InGaZnO4 (amorphous, quench rate = 3 K/ps), Ga atom (bonded to 5 O; 2.85 Å from the defect) at an O vacancy holding two H (charge +2; as one H on metal and a hydroxyl; the missing O was bonded to 1 In, 1 Ga and 2 Zn; nearest metals Ga at 1.9 Å, Zn at 2.1 Å, Zn at 2.5 Å, In at 2.6 Å and Ga at 3.5 Å) by DFT (r2SCAN) (remark: such values missed their lab check; a learned potential made the glass; includes a lasting rearrangement of the glass) → ⁷¹Ga quadrupole coupling C_Q (eQV_zz/h) 20.6 MHz, asymmetry η_Q of the quadrupole coupling tensor 0.45